Computed values

## breakdown of Al(CH2CHCH2)(C2H5)2 already adsorbed on Al/Co-terminated CoAl(110) into Al(C2H5)2* and CH2CHCH2*
optB88-vdW//rev-vdW-DF2 results
remark: this method puts whole depositions too far uphill; a bond is so stretched that an adsorbate may be little more than its pieces
surface reaction energy ΔE, each adsorbate in its own cell: -0.06 eV